Q: What does DFT-PBE give for YAuO2 (P63/mmc) (-1.5% biaxial strain in the (0001) plane)?
A: The frequency of the lowest Γ-point optical mode (negative values denote imaginary frequencies) is 31.02 1/cm, the orientationally averaged electronic relative permittivity εr,∞ is 5.540 and the isotropically averaged refractive index n(λ → ∞) is 2.354.

Q: What does rVV10 give for InB3N2As2 (Pmm2)?
A: The frequency of the lowest Γ-point optical mode (negative values denote imaginary frequencies) is -434.7 1/cm.

Task: estimate the PET-MAD-S 1.6 (machine-learned potential) result for Nb3Ta2TiN6 (Cm).
Answer: frequency of the lowest Γ-point optical mode (negative values denote imaginary frequencies) 96.80 1/cm

Q: What does DFT-PBE give for CaNaAsO4 (Pnma)?
A: The frequency of the lowest Γ-point optical mode (negative values denote imaginary frequencies) is 74.28 1/cm.

Q: What does PBE+D3(BJ) give for 1T-SnSe2 (P-3m1) (+1.2% biaxial strain in the (0001) plane)?
A: The frequency of the lowest Γ-point optical mode (negative values denote imaginary frequencies) is 126.1 1/cm.

Q: What does SevenNet-l3i5 (machine-learned potential) give for marcasite-type iron diselenide (Pnnm) (+2% (010) biaxial strain, out-of-plane dimension fixed)?
A: The frequency of the lowest Γ-point optical mode (negative values denote imaginary frequencies) is 120.7 1/cm.

Task: estimate the SevenNet-0 (machine-learned potential) result for Ga4Cu4NiIr (P4mm) (remark: doubtful: it relaxed to a cell whose proportions differ from the given one's by over 8%).
Answer: frequency of the lowest Γ-point optical mode (negative values denote imaginary frequencies) 32.90 1/cm

Q: What does GFN1-xTB (tight binding) give for SnSi5Ge6 (C2) (under biaxial strain of -1% in the (010) plane)?
A: The frequency of the lowest Γ-point optical mode (negative values denote imaginary frequencies) is 53.32 1/cm.

Q: What does PBE+D3(BJ) give for AlBNAs (P-6m2) (remark: doubtful)?
A: The frequency of the lowest Γ-point optical mode (negative values denote imaginary frequencies) is -107.2 1/cm, the orientationally averaged electronic relative permittivity εr,∞ is 11.92 and the isotropically averaged refractive index n(λ → ∞) is 3.453.

Task: estimate the DFT-PBEsol result for Pt2Ti2SiGe (P-4m2) (uniaxial strain ∥ [100]: -1.2%).
Answer: frequency of the lowest Γ-point optical mode (negative values denote imaginary frequencies) 112.6 1/cm

Task: estimate the DFT (LDA) result for Sn3N4 (tin(IV) nitride) (I-43d).
Answer: frequency of the lowest Γ-point optical mode (negative values denote imaginary frequencies) 89.32 1/cm

Q: What does PET-MAD-S 1.6 (machine-learned potential) give for Ta3VO10 (Amm2)?
A: The frequency of the lowest Γ-point optical mode (negative values denote imaginary frequencies) is -101.8 1/cm.

Q: What does DFT-r2SCAN give for hcp Sc (P63/mmc) (+2.25% biaxial strain in the (10-10) plane)?
A: The frequency of the lowest Γ-point optical mode (negative values denote imaginary frequencies) is 119.6 1/cm.

Q: What does DFT-PBE give for ZnMgTe2 (P-4m2)?
A: The frequency of the lowest Γ-point optical mode (negative values denote imaginary frequencies) is 56.97 1/cm.

Q: What does PET-MAD-S 1.6 (machine-learned potential) give for ZnAg2GeH8 (P3m1)?
A: The frequency of the lowest Γ-point optical mode (negative values denote imaginary frequencies) is -1033 1/cm.

Task: estimate the PET-OMat-S (machine-learned potential) result for YGaN2 (P-3m1).
Answer: frequency of the lowest Γ-point optical mode (negative values denote imaginary frequencies) -253.2 1/cm

Task: estimate the MACE-MPA-0 (machine-learned potential) result for pyrochlore Nb2Hg2O7 (under biaxial strain of -0.5% in the (001) plane).
Answer: frequency of the lowest Γ-point optical mode (negative values denote imaginary frequencies) -136.7 1/cm

Q: What does DFT-PBEsol give for half-Heusler YNiBi (F-43m)?
A: The frequency of the lowest Γ-point optical mode (negative values denote imaginary frequencies) is 152.5 1/cm.

Q: What does CHGNet 0.3.0 (machine-learned potential) give for spherocobaltite (cobalt(II) carbonate)?
A: The frequency of the lowest Γ-point optical mode (negative values denote imaginary frequencies) is 67.46 1/cm.

Q: What does PET-OMAD-S (machine-learned potential) give for AlGaCu (Pmmm)?
A: The frequency of the lowest Γ-point optical mode (negative values denote imaginary frequencies) is 64.56 1/cm.

Q: What does DFT-PBE give for AlGaCo2 (P4/mmm) (+1.6% (100) biaxial strain, out-of-plane dimension fixed)?
A: The frequency of the lowest Γ-point optical mode (negative values denote imaginary frequencies) is 171.3 1/cm.

Q: What does DFT-PBEsol give for Cs2BrI (P4/mmm)?
A: The frequency of the lowest Γ-point optical mode (negative values denote imaginary frequencies) is 21.65 1/cm and the orientationally averaged electronic relative permittivity εr,∞ is 2.753.

Q: What does EAM (force field) give for MoW (Cmme) (P = 6 GPa)?
A: The frequency of the lowest Γ-point optical mode (negative values denote imaginary frequencies) is 104.4 1/cm.

Task: estimate the rev-vdW-DF2 result for MoWSTe3 (P3m1) (uniaxial strain ∥ [1-100]: +2.4%).
Answer: frequency of the lowest Γ-point optical mode (negative values denote imaginary frequencies) 22.61 1/cm

Q: What does SevenNet-l3i5 (machine-learned potential) give for Zr2LaKO6 (Amm2)?
A: The frequency of the lowest Γ-point optical mode (negative values denote imaginary frequencies) is -34.96 1/cm.

Task: estimate the SevenNet-0 (machine-learned potential) result for Sn2Pd2Mg (P4/nmm).
Answer: frequency of the lowest Γ-point optical mode (negative values denote imaginary frequencies) 15.23 1/cm

Task: estimate the DFT-r2SCAN result for GeSi2 (P-3m1).
Answer: frequency of the lowest Γ-point optical mode (negative values denote imaginary frequencies) 77.62 1/cm

Q: What does PET-OMAD-S+D3(BJ) (machine-learned potential) give for Ga2In2Se3Te (P3m1)?
A: The frequency of the lowest Γ-point optical mode (negative values denote imaginary frequencies) is 22.12 1/cm.

Q: What does PET-MAD-S 1.6 (machine-learned potential) give for SiGe (R-3m) (uniaxial strain ∥ [11-20]: +2%)?
A: The frequency of the lowest Γ-point optical mode (negative values denote imaginary frequencies) is 90.44 1/cm.

Q: What does MACE-MPA-0 (machine-learned potential) give for SbAl3N4 (P-43m)?
A: The frequency of the lowest Γ-point optical mode (negative values denote imaginary frequencies) is -71.92 1/cm.

Task: estimate the PET-OMat-S (machine-learned potential) result for AlBNSb (Pmm2).
Answer: frequency of the lowest Γ-point optical mode (negative values denote imaginary frequencies) 51.07 1/cm

Q: What does SevenNet-l3i5 (machine-learned potential) give for TaCr2 (P63/mmc) (at 10 GPa)?
A: The frequency of the lowest Γ-point optical mode (negative values denote imaginary frequencies) is 80.51 1/cm.